With DFT-LDA, we obtain for L12 MnNi3 (Pm-3m) (+1.6% biaxial strain in the (001) plane) a magnetic moment per atom of 1.1 Bohr magnetons per atom. Experimentally, unstrained Ni0.75Mn0.25 (Pm-3m) has a saturation moment per atom of 1.02 μB (atomically ordered). Calculations on Fe1 Mg1 Pt2 (P4/mmm, no. 123) with PBEsol+SOC yield a magnetic moment per atom of 0.9 Bohr magnetons per atom. Calculations on orthorhombic copper germanate (under uniaxial strain of -1.5% in the [010] direction, other dimensions fixed) with PBEsol+SOC (remark: not the ground state) yield a magnetic moment per atom of 0.2 Bohr magnetons per atom. Calculations on Mn2 Se4 Si1 (Cmmm, no. 65) with TM yield a magnetic moment per atom of 0.0 Bohr magnetons per atom.